1. interstitial hydrogen in amorphous indium gallium oxide (In:Ga = 2:1), 180-atom cell, configuration 3, Fermi energy at the conduction band edge, ½H₂ reference: DFT (r2SCAN) (remark: a learned potential made the glass; not checked against measurements; the trap may ionise in a larger cell; includes a lasting rearrangement of the glass) formation energy at the most stable site (charge -1, as a hydroxyl beside two trapped electrons) 0.38 eV
2. low-density amorphous InGaZnO₄ (mass density 5.24 g/cm³) containing an H_i defect, 168-atom cell, configuration 8, Fermi energy at the conduction band edge, ½H₂ reference: HSE06 (relaxed in HSE06) (remark: a learned potential made the glass; not checked against measurements; includes a lasting rearrangement of the glass) formation energy at the most stable site (charge -1, as a hydroxyl beside two trapped electrons) 0.11 eV
3. O-site vacancy in the amorphous phase of In₂O₃, average over samples, Fermi energy at the conduction band bottom, with respect to ½O₂: hybrid DFT (HSE06) (remark: a learned potential made the glass; not checked against measurements) formation energy at the most stable site (charge +2) 1.02 eV, formation energy at the most stable site (charge 0) 2.26 eV
4. interstitial hydrogen in amorphous indium zinc oxide (In:Zn = 5:1), 174-atom cell, configuration 7, Fermi energy at the conduction band edge, ½H₂ reference: DD-PBE0 (remark: a learned potential made the glass; not checked against measurements) formation energy at the most stable site (charge +1) -1.32 eV, formation energy at the most stable site (charge -1, counting only the hydride at -1) 0.70 eV, formation energy at the most stable site (charge -1, as a hydroxyl beside two trapped electrons) 0.51 eV
5. hydrogen interstitial (H_i) in a-In-Ga-Zn-O with In:Ga:Zn = 3:1:1, 168-atom cell, configuration 8, Fermi energy at the conduction band edge, ½H₂ reference: hybrid DFT (HSE06) (remark: a learned potential made the glass; not checked against measurements; the trap may ionise in a larger cell) formation energy at the most stable site (charge -1, as a hydroxyl beside two trapped electrons) 0.30 eV
6. interstitial hydrogen in amorphous indium gallium oxide (In:Ga = 1:5), 180-atom cell, configuration 5, Fermi energy at the conduction band edge, ½H₂ reference: DFT (r2SCAN) (remark: a learned potential made the glass; not checked against measurements; includes a lasting rearrangement of the glass) formation energy at the most stable site (charge -1, as a hydroxyl beside two trapped electrons) 0.62 eV
7. oxygen vacancy in amorphous In–Ga–O (In:Ga = 1:2), 180-atom cell, configuration 8, Fermi energy at the conduction band edge, ½O₂ reference: DD-PBE0 (remark: a learned potential made the glass; not checked against measurements; corrected for the glass's own relaxation) formation energy at the most stable site (charge +2) 2.95 eV
8. interstitial H in amorphous In-Ga-Zn oxide (In:Ga:Zn = 10:1:1), mean over samples, Fermi level at the conduction band minimum, against ½H2: DD-PBE0 (remark: a learned potential made the glass; not checked against measurements) formation energy at the most stable site (charge +1) -1.42 eV, formation energy at the most stable site (charge -1, counting only the hydride at -1) 0.46 eV
9. oxygen vacancy in amorphous Ga–Zn–O (Ga:Zn = 1:2), 156-atom cell, configuration 6, Fermi energy at the conduction band edge, ½O₂ reference: HISS (remark: a learned potential made the glass; not checked against measurements; corrected for the glass's own relaxation) formation energy at the most stable site (charge 0) 3.13 eV
10. interstitial hydrogen in amorphous indium zinc oxide (In:Zn = 1:2), average over samples, Fermi energy at the conduction band bottom, with respect to ½H₂: DFT (r2SCAN) (remark: a learned potential made the glass; not checked against measurements) formation energy at the most stable site (charge +1) -1.45 eV, formation energy at the most stable site (charge -1, counting only the hydride at -1) 1.04 eV
11. oxygen vacancy in amorphous In–Ga–Zn–O (In:Ga:Zn = 4:1:1), 174-atom cell, configuration 1, Fermi energy at the conduction band edge, ½O₂ reference: DFT (r2SCAN) (remark: a learned potential made the glass; not checked against measurements) formation energy at the most stable site (charge 0) 2.65 eV
12. an O vacancy in amorphous Ga2O3, 180-atom sample no. 2, Fermi level at the conduction band minimum, against ½O2: HSE06 (relaxed in HSE06) (remark: a learned potential made the glass; not checked against measurements) formation energy at the most stable site (charge +2) 3.39 eV, formation energy at the most stable site (charge 0) 2.77 eV
13. interstitial hydrogen in amorphous indium zinc oxide (In:Zn = 1:1), 162-atom cell, configuration 7, Fermi energy at the conduction band edge, ½H₂ reference: HISS (remark: a learned potential made the glass; not checked against measurements; includes a lasting rearrangement of the glass) formation energy at the most stable site (charge -1, as a hydroxyl beside two trapped electrons) 0.24 eV
14. interstitial hydrogen in amorphous gallium zinc oxide (Ga:Zn = 5:1), 174-atom cell, configuration 5, Fermi energy at the conduction band edge, ½H₂ reference: DFT (r2SCAN) (remark: a learned potential made the glass; not checked against measurements) formation energy at the most stable site (charge +1) -0.40 eV, formation energy at the most stable site (charge -1, counting only the hydride at -1) 0.25 eV, formation energy at the most stable site (charge -1, as a hydroxyl beside two trapped electrons) 0.09 eV
15. hydrogen interstitial (H_i) in a-In-Ga-Zn-O with In:Ga:Zn = 1:4:1, 174-atom cell, configuration 4, Fermi energy at the conduction band edge, ½H₂ reference: hybrid DFT (HSE06) (remark: a learned potential made the glass; not checked against measurements) formation energy at the most stable site (charge +1) -0.94 eV, formation energy at the most stable site (charge -1, counting only the hydride at -1) 0.71 eV, formation energy at the most stable site (charge -1, as a hydroxyl beside two trapped electrons) -0.27 eV
16. interstitial hydrogen in amorphous gallium zinc oxide (Ga:Zn = 2:1), 168-atom cell, configuration 1, Fermi energy at the conduction band edge, ½H₂ reference: HSE06 (relaxed in HSE06) (remark: a learned potential made the glass; not checked against measurements) formation energy at the most stable site (charge +1) -0.20 eV, formation energy at the most stable site (charge -1, counting only the hydride at -1) -0.06 eV